Computed values

Compound & Symmetry & Case & Theory & Result \\
\hline
rhombohedral BCsF2O3Zn2 & R32, #155 & start: r²SCAN & G0W0 from r²SCAN & least direct gap by G0W0 from r2SCAN 7.55 eV; excess of the least direct gap over the band gap by G0W0 from r2SCAN 0.55 eV \\
K$_{2}$Pt$_{2}$B & I4cm, no. 108 & - & r²SCAN & net moment 0.00 μB per atom \\